HSE06 predicts that CaAuF5 [P-1] has a calculated E<sub>g</sub>^dir of 4.71 eV, a calculated electronic band gap E<sub>g</sub> with SOC included of 4.58 eV and a calculated smallest same-k valence-to-conduction gap with SOC of 4.70 eV.
HSE06 gives InAsF<sub>6</sub> [R-3] a calculated E<sub>g</sub>^dir of 4.95 eV and a calculated electronic band gap E<sub>g</sub> with SOC included of 4.77 eV.
HSE06 predicts that KSrPrBr<sub>6</sub> [P-31c] (remark: 4f levels left out) has a calculated E<sub>g</sub>^dir of 5.46 eV.
HSE06 gives C<sub>4</sub>H<sub>8</sub>CrO<sub>5</sub> [C2/c] a calculated E<sub>g</sub>^dir of 4.25 eV.